First-principles data

ScZrVNi3 (space group R3m) by DFT-r2SCAN => energy of formation -0.3 eV/atom
tetragonal Au₁₂Ag₃V (space group No. 123) by DFT-r2SCAN => energy of formation -0.1 eV/atom
trigonal SbB₂O₄F (space group No. 145) by r2SCAN shifted to the HSE06 gap => refractive index at long wavelengths 1.86, electronic permittivity 3.45, refractive index at 589 nm 1.89, birefringence at long wavelengths 0.046, birefringence at 589 nm 0.050, Abbe number 38
Ni2In-type YbH₂ by DFT-r2SCAN => absorption of a small sphere in water (400 to 700 nm) 25 μm²/μm³, absorption of a small sphere in water (700 to 1350 nm) 7.6 μm²/μm³